Calculations on tetragonal WO3 (tungsten trioxide) (P-421m, no. 113) (-2.25% biaxial strain in the (100) plane) with DFT-PBEsol yield a lowest optical phonon at the zone centre (negative if imaginary) of 60.90 cm⁻¹.
With PET-OMAD-S (machine-learned potential), we obtain for trigonal ordered PbSi0.25Ge0.75 (P3m1, no. 156) a lowest optical phonon at the zone centre (negative if imaginary) of 20.09 cm⁻¹.
With hybrid DFT (HSE06), we obtain for Zn2Cd2SeS3 (P1) a lowest optical phonon at the zone centre (negative if imaginary) of 49.75 cm⁻¹.
Calculations on tetragonal CaZrPd2 (P4/mmm, no. 123) with HSE12 yield a lowest optical phonon at the zone centre (negative if imaginary) of 89.50 cm⁻¹.
With PET-OMAD-S (machine-learned potential), we obtain for D1a WNi4 (-2.4% uniaxial strain along [110]) a lowest optical phonon at the zone centre (negative if imaginary) of 173.9 cm⁻¹.
In experiments on unstrained AlAs (F-43m), the thermal conductivity is 84 W/(m K) (bulk, approximate value). In experiments on unstrained AlAs (sphalerite, F-43m), the thermal conductivity is 84 W/(m K) (300 K). In experiments on unstrained AlAs (zincblende, F-43m), the thermal conductivity is 91 W/(m K) (298 K). With DFT (r2SCAN), we obtain for AlAs (aluminum arsenide) (-0.75% biaxial strain in the (001) plane) a lowest optical phonon at the zone centre (negative if imaginary) of 361.7 cm⁻¹, a mean lattice thermal conductivity at 300 K of 103.3 W/(m K), a lattice thermal conductivity across the c axis at 300 K of 102.4 W/(m K), a lattice thermal conductivity along the c axis at 300 K of 105.1 W/(m K) and a mean lattice thermal conductivity at 300 K with a single isotope of each element of 103.3 W/(m K).
Calculations on rhombohedral Ti3Mo3PtAl (R3, no. 146) with DFT-PBEsol yield a lowest optical phonon at the zone centre (negative if imaginary) of 118.7 cm⁻¹, a resistivity from phonons at 300 K (in the basal plane) of 140.4 μΩ cm, a resistivity from phonons at 300 K (along c) of 119.8 μΩ cm, an electron-phonon coupling constant λ of 0.551 and an electrons' mean free path at 300 K of 1.728 nm.
Calculations on eta-Ti3N2 with DFT-PBEsol yield a lowest optical phonon at the zone centre (negative if imaginary) of 139.7 cm⁻¹, a resistivity from phonons at 300 K (in the basal plane) of 60.66 μΩ cm, a resistivity from phonons at 300 K (along c) of 40.81 μΩ cm, an electron-phonon coupling constant λ of 0.324 and an electrons' mean free path at 300 K of 4.942 nm.